Simulation summary

Calculations on the gas-phase addition MoOCl3 + Si2H6 → Mo(SiH3O)(SiH3)Cl3 with transition-state theory with Eckart tunneling on ωB97M-V//ωB97X-D3(BJ) (ωB97X-V for some structures) (remark: not checked against measurements; may be far slower at low pressure) yield a high-pressure-limit log₁₀(reaction efficiency per collision) at 100 °C of -16.3, a high-pressure-limit log₁₀(reaction efficiency per collision) at 200 °C of -14.2, a high-pressure-limit log₁₀(reaction efficiency per collision) at 300 °C of -12.8 and a high-pressure-limit log₁₀(reaction efficiency per collision) at 400 °C of -11.7. Calculations on C on a lattice site adjacent to the Fe interstitial in diamond cubic silicon (spin magnetic moments of 3 and 2 μB in charge states +1 and 0, respectively, metastable in charge state 0) with DD-r2SCAN (remark: the pair isn't bound at some charges; such values missed their lab check) yield a Franck–Condon relaxation energy in charge state +1 after a vertical transition from charge state 0 of 0.13 eV, a SHR in charge state +1, from the geometry of charge state 0 of 5.7, an effective harmonic phonon energy of the q = +1 potential energy curve in the +1/0 configuration coordinate diagram of 23 meV, a Franck–Condon relaxation energy in charge state 0 after a vertical transition from charge state +1 of 0.10 eV, a SHR in charge state 0, from the geometry of charge state +1 of 4.6 and an effective harmonic phonon energy of the q = 0 potential energy curve in the +1/0 configuration coordinate diagram of 22 meV. With vdW-DF2, we obtain for W(NtBu)2(NMe2)2 adsorbed on bare Pd(111) (undissociated, 0.61 molecules/nm²) (remark: the same calculation in r2SCAN+rVV10 missed its lab check; may include a relaxation of the slab itself) an adsorption energy E_ads (negative = exothermic) of -1.52 eV. With r2SCAN meta-GGA, we obtain for an H atom (neighbours Ga at 1.58 Å (which has 3 O), Ga at 2.12 Å (4 O); nearest O at 2.67 and 2.78 Å) at interstitial H (charge -1; as H on metal; nearest metals Ga at 1.6 Å, Ga at 2.1 Å, In at 3.1 Å, Ga at 3.3 Å and Ga at 3.4 Å) in amorphous In-Ga-Zn oxide (In:Ga:Zn = 1:4:1) (remark: such values missed their lab check, which had only other elements; a learned potential made the glass; usually not the lowest form at this charge; includes a lasting rearrangement of the glass) an electric quadrupole coupling constant C_Q of the ²H nucleus of 0.072 MHz and an EFG asymmetry parameter η of 0.15. Calculations on the aqueous cleavage of the W-O bond of WO2(OH)-OWO2OH (a cluster model of WO3) by acid hydrolysis with H3O⁺ (4 further explicit waters, etchant at 1 mol/L, hydrolysis) with ωB97M-V/C-PCM//B3LYP-D4 (remark: this method missed its lab check; the vibrations don't confirm a saddle; includes the metal's uptake of water; the metal may hold too few waters; forms with a further bridge, which can be much lower, were left out) yield a Gibbs energy of the activated complex for tungsten–oxygen bond rupture minus that of the isolated reactants at 25 °C of -14.2 kJ mol⁻¹. With PBEsol on HSE06 geometries, we obtain for O on N's site next to Ti on Al's site in wurtzite AlN [P63mc] (charge -1, spin 3/2, about C1 symmetry, nucleus: Ti with 3 N at 2.06 to 2.21 Å and 1 O at 2.16 Å, part of the defect and with the most spin) (remark: not checked against measurements) a ⁴⁷Ti quadrupolar coupling constant of -25.3 MHz. Calculations on a substitutional Al impurity at the Si site adjacent to a substitutional Hf impurity at the Si site in beta-silicon nitride (charge 0, spin 1/2, about Cs symmetry, nucleus: Al with 4 N at 1.79 to 1.86 Å, part of the defect, 1.86 Å from the atom with the most spin) with HSE06 hybrid DFT (remark: the isotropic part lacks core polarization) yield a ²⁷Al isotropic hyperfine coupling constant of -20.3 MHz and a ²⁷Al anisotropic hyperfine constant b (A∥ = a + 2b) of 0.62 MHz. With harmonic transition-state theory on RPBE//rev-vdW-DF2, we obtain for the reaction acac* + H2O2* → Hacac* + OOH* on Pt(111) (Hacac: acetylacetone (enol), acac: acetylacetonate) (remark: a lower minimum lies just before the saddle) a 200 °C forward rate constant per site at unit coverages, log10(k/s⁻¹) of 10.6, a 300 °C forward rate constant per site at unit coverages, log10(k/s⁻¹) of 10.8 and a 400 °C forward rate constant per site at unit coverages, log10(k/s⁻¹) of 10.9.